Computed values

gallium(III) nitride (GaN), nearest-neighbor F_i–Zn_Ga pair, charge 0, atom: F with 1 N at 1.53 Å and 1 Zn at 1.94 Å, part of the defect
functional: HSE06 ΔSCF on r²SCAN geometries
remark: such values missed their lab check, which had only other elements
ΔEB(F 1s) relative to F_N (q = +2): -0.83 eV

fluorinated (-111) facet of m-HfO2 (θ_F = 18.3 nm⁻²), F atom (bonded to Xe, and to Hf of the surface) of intact adsorbed XeF2, adsorbed at an areal density of 0.76/nm²
functional: r²SCAN ΔSCF on r²SCAN+rVV10 geometries
remark: not checked against measurements; the surface is metastable, as it has a lower form; a bond of the surface opens
F 1s binding energy shift relative to F bonded to Xe in gas-phase XeF2: 0.92 eV
initial-state component of the F 1s binding energy shift with respect to F bound to Xe in gaseous XeF2: 2.19 eV
electronic relaxation part of the fluorine 1s XPS shift, referenced to F attached to Xe in XeF2 vapour: -1.27 eV